Compound, Space group, Case, Method, Thermopower at 900 K for a doping level of 1e+18 cm⁻³ [μV/K], Thermopower at 900 K for a doping level of 1e+19 cm⁻³ [μV/K], Thermopower at 900 K for a doping level of 1e+20 cm⁻³ [μV/K], Thermopower at 900 K for a doping level of 1e+21 cm⁻³ [μV/K]
Ba2P7Cl, P21/m, holes, r2SCAN + SOC, 682, 483, 287, 96